Calculated properties

Ru2Al3 [I4/mmm, #139], anti-site disordering, long-range order parameter 0.90, where 1 is ordered and 0 random, begun with parallel moments | PBEsol (remark: relaxed without spin) | smallest nearest-neighbour separation between ruthenium atoms: 2.56 angstrom | d_min(Ru–Al): 2.36 angstrom | smallest nearest-neighbour separation between aluminum atoms: 2.58 angstrom
adsorbate-free Ru(10-10) surface, ordered monolayer of the carboxylic acid C9H18O2 (R-COOH → RCOO* + ½ H2, R = octyl), 3.49 molecules per nm², 2 per cell | rev-vdW-DF2 (remark: this kind of calculation missed its lab check; such changes were mostly too negative) | work function change upon coating: -1.23 eV
Al2SbAs [P-4m2, #115], Co_{Al} defect, an ordered alloy, in the growth that favours it most, with chemical potentials relative to the elements of -0.6 eV for Co and -0.47 eV for Al | r2SCAN+rVV10 with HSE06 band edges (remark: the defect may not keep this charge in a larger cell; not checked against measurements) | formation energy in the +1 charge state with the Fermi level at the valence band maximum: 2.43 eV
single-layer α-In2Se3-structured In2SeTe2 with atomic planes Te/In/Se/In/Te from the bottom up, in a form with sixfold metals and the middle anion centred (AbCaB), on its own relaxed lattice | LDA (remark: not checked against measurements; the gap closes away from the polar form, so it's sensitive to the k-mesh) | relative energy (polar phase set to zero): 158.96 meV per 5-atom cell
amorphous 2:3:1 indium-gallium-zinc oxide, O atom (bonded to 2 Ga and 1 Zn at 1.83 to 1.99 Å), defect-free, quenched sample 5 | r2SCAN (remark: such values missed their lab check; a learned potential made the glass) | C_Q(¹⁷O): -3.25 MHz | asymmetry parameter η of the electric field gradient tensor: 0.74
hydroxylated wurtzite ZnO(0001), with 5.6 bridging OH per nm², reaction O-H* + BCl3 → O-BCl2* + HCl (first ligand exchange), 1.08 nm² cell | r2SCAN+rVV10 (remark: other bonds change too; the polar slab has an unscreened field) | ΔZPE (separated reactants → separated products): -0.09 eV
bare monoclinic HfO2(-111), C atom (in C4H9O; bonded to 3 H and C; one of 3 alike) of reacted tBuOH (split into C4H9O (on Hf) and H (on O)), coverage 0.76 per nm² | r2SCAN on r2SCAN+rVV10 geometries (remark: other products may be lower) | ground-state q_Bader(C): 0.00 e | atoms-in-molecules (AIM) charge on C with the core vacancy present and its charge counted: -1.09 e | Bader electron gain ΔN of the adsorbate in response to core ionization (overestimates the transferred charge): 0.14 | spread of initial-state C 1s binding-energy shifts over like sites (maximum minus minimum): 0.42 eV
bixbyite In2O3, V_{In}–V_{O} pair, on the In site with 6 O neighbours at a mean 2.19 Å, net spin 1 μB at charge 0 and 0 μB at charge -1 | HSE06 (remark: one charge is never the lowest (negative U); the host also self-traps holes; such energies were too low in their lab check) | vertical optical emission energy, defect to valence band, charge -1 before capture: 0.42 eV | vertical optical ionization energy, hole to the valence band, initial charge state 0: 2.58 eV
wurtzite GaN [P63mc], Sn on Ga's site next to interstitial F, charge 0, Cs symmetry, local vibrational mode: the 3rd highest of 6, mostly of atoms other than the defect's F | r2SCAN (remark: may lie within the host's longitudinal optical band) | change in harmonic vibrational frequency upon ¹⁵N labeling of one ¹⁴N located 2.35 Å from the F of the defect: -19.9 cm^-1
amorphous 2:1:2 indium-gallium-zinc oxide, O atom (bonded to 4 Zn; 3.50 Å from the defect) at an O vacancy holding one H (charge +1; as H on metal; the missing O was bonded to 1 Ga and 3 Zn; nearest metals Zn at 2.0 Å, Zn at 2.2 Å, Ga at 2.3 Å, Zn at 2.7 Å and Zn at 3.3 Å) | HSE06 on r2SCAN geometries (remark: such values missed their lab check; a learned potential made the glass) | C_Q(¹⁷O): -2.04 MHz
reaction Mo(CH3C(CH2)(CH3)N)((CH3)3CN)(N(CH3)2)2* → Mo((CH3)3CN)(N(CH3)2)2* + CH3C(CH2)(CH3)N* on Si-terminated Mo5Si3(110) | rev-vdW-DF2 (remark: this method puts whole depositions too far uphill) | ΔE_r (each adsorbed species calculated separately): -1.21 eV
Si on Ga's site with added H near the interface of Al2SiO5 on GaN(0001), 3.5 Å into the GaN from interface 1, the Ga face, (0001), of GaN against Al2SiO5 | HSE06 (remark: one site in one model; the passivant doesn't stay bonded at the defect; not checked against measurements) | energy gain on capture of a free H atom (positive if bound) without change of the charge state +1: -0.78 eV | H BE w.r.t. isolated atom (Fermi level at GaN VB maximum, positive = bound): 2.75 eV | H removal energy referenced to the free atom at E_F = (E_c + E_v)/2 of GaN (positive if bound): 1.15 eV
amorphous 4:2:3 indium-gallium-zinc oxide, O atom (neighbours Ga at 1.90 Å (which has 4 O), Zn at 2.06 Å (4 O), In at 2.10 Å (4 O), In at 2.29 Å (5 O); 2.2 Å from the defect) at an O vacancy (charge +2; the missing O was bonded to 2 In, 1 Ga and 1 Zn; nearest metals In at 2.1 Å, Zn at 2.3 Å, Ga at 2.5 Å, In at 2.7 Å and In at 3.4 Å), 1 eV broadening, energy scale calibrated to ZnO's measured peak | r2SCAN with a full core hole (remark: such values missed their lab check; a learned potential made the glass) | O K-edge absorption onset at a cross section of 0.25 Mb: 532.04 eV | normalized first moment of the O K-edge XAS spectrum over 528–548 eV: 538.44 eV | 1st peak energy in O K-XANES (of 4 peaks): 534.0 eV | hν at the 2nd of 4 O K-edge absorption maxima: 536.7 eV | E_peak (O K-edge absorption, peak 3 of 4): 539.5 eV | O K-edge XAS peak position (4th of 4 peaks): 542.6 eV
(101) face of α-cristobalite (SiO2) bearing 4.9 single silanols (≡Si–OH) per square nanometre, reaction O-La(C5H5)2* + H2O → O-La(C5H5)(OH)* + CpH (co-reactant's ligand exchange; following O-H* + LaCp3 → O-La(C5H5)2* + CpH; the grafted La is bonded to two O and two OH of the surface), 1.63 nm² cell | transition-state theory on rev-vdW-DF2//r2SCAN+rVV10 (remark: r2SCAN+rVV10 missed its lab check on barriers; a lower path may exist) | log10 of the barrier-crossing rate in s⁻¹ per vacant site from the gas phase at 100 °C and 1 Torr: 1.6 | log10 of the barrier-crossing rate in s⁻¹ per vacant site from the gas phase at 200 °C and 1 Torr: 1.9 | log10 of the barrier-crossing rate in s⁻¹ per vacant site from the gas phase at 300 °C and 1 Torr: 2.1 | log10 of the barrier-crossing rate in s⁻¹ per vacant site from the gas phase at 400 °C and 1 Torr: 2.3 | base-10 logarithm of the forward reaction rate constant (s⁻¹) from the adsorbed complex at 100 °C: 2.9 | base-10 logarithm of the forward reaction rate constant (s⁻¹) from the adsorbed complex at 200 °C: 5.2
hydroxylated rutile-phase SnO2(110) with 4.7 on-top OH and 4.7 bridging OH per square nanometre, C atom (in C2H6GaO; bonded to 2 H, C and Ga) of the adsorbed product of the step O-GaEt2* + H2O → O-GaEt(OH)* + C2H6 (earlier: GaEt3 binds at O-H and loses Et as C2H6), coverage 0.78 per nm² | r2SCAN ΔSCF on r2SCAN+rVV10 geometries (remark: not checked against measurements; the product may have lower forms) | core-level C 1s binding-energy shift relative to C bonded to 2 H, C and Ga in gaseous GaEt3: -0.20 eV | initial-state C 1s CLS relative to C bonded to 2 H, C and Ga in gas-phase TEGa: 0.69 eV | final-state (screening) part of the C 1s shift (relative to C bonded to 2 H, C and Ga in gaseous GaEt3): -0.89 eV
an O vacancy in amorphous InGaZnO4 of low density (4.75 g/cm³), 168-atom sample no. 5 | HSE06 (relaxed in HSE06) + transition-state theory with r2SCAN prefactors (remark: a learned potential made the glass; not checked against measurements; corrected for the glass's own relaxation) | log10 of the diffusion pre-exponential factor D_0 in cm²/s, charge state +2, 100 to 400 °C: -1.4
MoP [P-6m2, #187], Ge_{Mo} defect | RPBE on r2SCAN geometries (remark: not checked against measurements) | dissolution energy of Ge with elemental bulk Ge and Mo as reference states: 3.84 eV
Nb in place of one Si atom 3.5 Å below the Ni-terminated δ-Ni2Si(100) surface, axes b < a < c | RPBE on rescaled rev-vdW-DF2 geometries (remark: the same calculation in rev-vdW-DF2 missed its lab check on pure metals; the clean slab may be magnetic; metastable, as a structure with a displaced host atom lies lower) | substitution energy E_sub (Nb on the Si site, elemental solid reference states): 1.77 eV
gaseous PMe2(NEtMe), name: (ethylmethylamino)dimethylphosphine | ωB97M-V//ωB97X-D3(BJ) (remark: not checked against measurements) | ionisation energy (vertical): 8.14 eV | adiabatic ionization potential: 7.12 eV
Cu [Fm-3m], Ag-S pair (Ag on Cu's site and S on Cu's site), 108-site supercell, 4.38 Å apart, on lattice sites 4.37 Å apart, sharing 2 host neighbours | r2SCAN (remark: this method missed its lab check on indium's pairs in Cu and Ag) | E_b (positive if bound): 0.001 eV
MgZn3Se4 [P-43m], Rh on Mg's site, an ordered alloy | DD-RSH-CAM | zero-phonon energy for hole capture at a centre of charge -1: 2.48 eV | relaxation energy for hole capture in charge state -1: 0.39 eV | mean phonon energy ħω for hole capture at q = -1: 19 meV | Huang–Rhys factor (lower bound) for hole capture in the -1 charge state: 20.5 | classical activation barrier to radiationless hole capture at a centre of charge -1: 2.81 eV | photoluminescence peak energy for radiative recombination of a valence-band hole with the defect in charge state -1: 2.09 eV
Si-terminated TiSi(210) slab with CCHCHCHC adsorbed (bulk axes b < c < a) | RPBE//rev-vdW-DF2 (remark: the same calculation in rev-vdW-DF2 missed its lab check) | E_form using CH4 gas and H2 gas as references: 7.61 eV
amorphous In-Zn oxide (In:Zn = 2:1), O atom (bonded to 3 In and 1 Zn; 3.70 Å from the defect) at an O vacancy (charge +2; the missing O was bonded to 3 In and 1 Zn; nearest metals In at 2.0 Å, Zn at 2.4 Å, In at 2.5 Å, In at 2.6 Å and Zn at 3.2 Å) | r2SCAN (remark: not checked against measurements; a learned potential made the glass; without the cell's charged background, about 0.2 eV higher per unit of positive charge; with the core hole its sign may differ) | O 1s BE shift (initial state only) vs. mean O BE of the defect-free film: 0.08 eV | initial-state oxygen 1s core-electron binding energy minus that of the same atom without the defect: -0.26 eV
O vacancy with 2 N in place of 2 O beside it near the interface of amorphous SiO2 on amorphous InGaZnO4, 6.4 Å into the amorphous InGaZnO4 from interface 1 | TASK (remark: one site in one model; one charge is only metastable; the defect moves or rebonds away from this site; a nearby site is lower; a lower state of another sort isn't counted; includes a wider rearrangement of the stack; an unsure charge correction; the same calculation in HSE06 missed its lab check) | Fermi level above the amorphous InGaZnO4 VBM at which charge states +5 and +4 have equal formation energy: 3.56 eV
HfZrO4 [Cmmm, #65], Rh_{Zr} defect, in the growth that favours it most, with chemical potentials relative to the elements of -0.32 eV for Rh and -8.68 eV for Zr | r2SCAN with HSE06 band edges (remark: an unsure finite-size correction; the host itself is unstable; the chemical potentials are unsure; not checked against measurements) | formation energy in the -5 charge state with the Fermi level at the valence band maximum: 20.70 eV
cubic BAs [F-43m, #216], K_{B} defect, with the pure elements as reservoirs | HSE06 (remark: not converged with the cell's size; not checked against measurements) | defect formation energy E^f for a mid-gap Fermi level: 7.59 eV | lowest-formation-energy charge state at midgap: 0.00 e | formation energy in the +1 charge state with the Fermi level at the valence band maximum: 7.23 eV | formation energy in the 0 charge state with the Fermi level at the valence band maximum: 7.59 eV | formation energy in the -1 charge state with the Fermi level at the valence band maximum: 8.54 eV | formation energy in the -2 charge state with the Fermi level at the valence band maximum: 9.98 eV
β-Si3N4(0001) surface terminated with 6.0 NH2 and 6.0 NH per nm², band of the antisymmetric Si-N stretch of NH bonded to two Si (2 modes per cell) at the reacting site before the step N-H* + MoCl5 → N-MoCl4* + HCl, 1.5 nm² cell | rev-vdW-DF2 | average interatomic distance in the bonds that stretch: 1.718 angstrom
amorphous Ga-Zn-O with Ga:Zn = 1:1, O atom (bonded to 3 Ga; 3.03 Å from the defect) at an O vacancy (charge 0; the missing O was bonded to 2 Ga and 1 Zn; nearest metals Ga at 1.5 Å, Ga at 1.6 Å, Zn at 2.3 Å, Zn at 3.3 Å and Ga at 3.6 Å) | LAK on r2SCAN geometries (remark: such values missed their lab check; a learned potential made the glass) | C_Q(¹⁷O): 4.60 MHz
gaseous CoCp(PMe3), name: (cyclopentadienyl)(trimethylphosphine)cobalt | ωB97M-V//ωB97X-D3(BJ) (remark: not checked against measurements; more diffuse functions might bind the anion more; the ion is at best metastable) | E(neutral) − E(anion) at the anion's equilibrium geometry: 0.11 eV
a shorted capacitor of polar (Pca21) HfO2 (001) between Ti-ended TiN(111) electrodes, 8 cation planes thick, rock-salt TiN strained to fit the film, abrupt single-domain model, polarization counted from cubic fluorite, with 1 O added for each outermost cation at its top interface, polarized away from the top interface | RPBE on r2SCAN+rVV10 geometries (remark: not checked against measurements; includes any change in the interface's reconstruction) | uncorrected oxygen incorporation energy at the stoichiometric interface with respect to O2 at 0 K: -4.23 eV per O added
ScAl [Pm-3m], free-standing 0.51 nm thick (100) film, 3 atomic layers, both faces Al-terminated, 300 K, current along [010] | PBEsol on rescaled r2SCAN geometries (remark: not checked against measurements) | ballistic Landauer conductance per width: 4.45 G₀/nm | ballistic conductance normalised to cross-sectional area: 0.686 ×10¹⁵ S/m² | bulk-normalized ballistic conductance per area: 1.84 | conductivity relative to bulk at the same constant relaxation time: 2.39
C [Fd-3m], Ge on C's site next to a vacancy of C, charge +1, spin 1/2, about C2h symmetry, nucleus: C with 3 C at 1.51 to 1.52 Å and 1 Ge at 2.04 Å, 2.76 Å from the atom with the most spin, mean of 4 alike | r2SCAN on HSE06 geometries (remark: in a test radical the isotropic part was over 25% off the all-electron value) | isotropic ¹³C hyperfine coupling constant: 27.6 MHz | ¹³C anisotropic hyperfine parameter b (A∥ = a + 2b): 8.70 MHz